First-principles data

Formula & Case & Theory & Remark & E$_B$(Co 2p3/2) − E$_B$(substrate Co 2p3/2) [eV] \\
\hline
clean Co(0001) & surface Co atom (bonded to 2 H and 9 Co; 0.1 Å above the adsorbate-free surface's top heavy atom; one of 2 alike) beside reacted H2 (split into 2 × H (on Co)), at a coverage of 1.19/nm² & RPBE ΔSCF on r2SCAN+rVV10 geometries & other products may be lower; about the mean of a spin-split line & -0.16 \\